According to DFT-HSE06, NaAgH3 (space group I4/mmm) has an electronic density of states near the Fermi level (within about 0.2 eV) of 0.069 states/eV per atom, a Hill shear modulus of 19.88 GPa, a Hill Young's modulus EH of 50.89 GPa, a second-order elastic constant C11 of 86.70 GPa, a second-order elastic constant C12 of 39.93 GPa and a second-order elastic constant C13 of 14.39 GPa.
At the DFT-r2SCAN level, In2GaAs2Bi (space group Cm) (remark: metallic, and in good metals electrons carry most of the heat; the lattice part leaves out scattering by electrons, so may be too high) shows a lowest zone-center optical phonon frequency (negative if imaginary) of 33.78 cm⁻¹, a Tr(κL)/3 at 300 K of 6.123 W/(m·K) and an isotopically pure lattice thermal conductivity κ_pure at 300 K, averaged over x, y and z of 6.134 W/(m·K).
According to DFT-PBEsol, cubic sodium antimonide (biaxially strained by +2.25% in the (001) plane, cell otherwise fixed) has a strain energy Es of 3.622 meV per atom and a mean biaxial stress (tension positive) of 0.955 GPa.
According to HSEsol, HfRhNiCu (space group Pmmm) has a lowest zone-center optical phonon frequency (negative if imaginary) of 129.3 cm⁻¹.